Calculated properties

formula	space group	case	functional	result
LaPo	Fm-3m	neutral Po interstitial, 32-atom cell, Po-rich	r2SCAN meta-GGA	ΔEf 1.41 eV
1T-PdTe₂	-	cadmium dopant on a palladium site, 11.1% Cd substitution	r2SCAN meta-GGA	electronic DOS in a window of about ±0.4 eV centered on the Fermi energy 0.498 states/eV per atom